Calculated properties

Crystal; Case; Theory; Shortest Rh-Rh bond length at the adsorbate/surface interface [Å]; Shortest C–Rh bond length between adsorbate and surface [Å]; Shortest O–Rh bond length between adsorbate and surface [Å]; Length of the Rh–C bond in the adsorbed state [Å]; Longest intra-adsorbate C-C bond length [Å]; Maximum Rh-O bond length within the adsorbate [Å]
adsorbed acetylacetonato complex Rh(C2H4)(acac) on Rh(111); acac: acetylacetonate; rev-vdW-DF2; 2.46; 2.12; 2.16; 2.07; 1.51; 2.15